Computed values

DFT (r2SCAN) predicts that a (201)-oriented WHf2Si2 surface (space group P4/mbm, No. 127) has a surface energy of 2.32 J/m².
DFT (r2SCAN) gives the (110) surface of Lu6Mg5Ge5O24 (space group I-42d) a surface energy of 1.72 J/m².
DFT (r2SCAN) gives a (11-1)-oriented LiGdAg3Ir3S8O32 surface (space group C2, No. 5) (remark: may be polar) a surface energy of 0.64 J/m².
DFT (r2SCAN) predicts that a (20-1)-oriented Zn3K2O4 surface (space group C2/c, No. 15) has a surface energy of 0.67 J/m².
DFT (r2SCAN) gives the (10-11) surface of Mo3N2 (space group P63/mmc) a surface energy of 2.77 J/m².
DFT (r2SCAN) gives a (131)-oriented Ba3GeI2 surface (space group C2/m, No. 12) a surface energy of 0.29 J/m².
r²SCAN+rVV10 gives a (101)-oriented Cu3SbTe4 surface (space group I-42m, No. 121) a surface energy of 0.47 J/m².
DFT (r2SCAN) predicts that a (11-20)-oriented Ga4Ag3O8 surface (space group R-3m, No. 166) has a surface energy of 0.99 J/m².
DFT (r2SCAN) predicts that a (100)-oriented Pb26BaSe27 surface (space group Fm-3m, No. 225) has a surface energy of 0.22 J/m².
r²SCAN+D4 gives a (100)-oriented SiSe2 surface (space group P2_1/c, No. 14) a surface energy of 0.10 J/m².
DFT (r2SCAN) predicts that a (001)-oriented W5Nb8Sn4O39 surface (space group P4, No. 75) has a surface energy of 0.66 J/m².
DFT (r2SCAN) predicts that the (010) surface of Ag3PbZn2O6 (space group C2/m) has a surface energy of 0.68 J/m².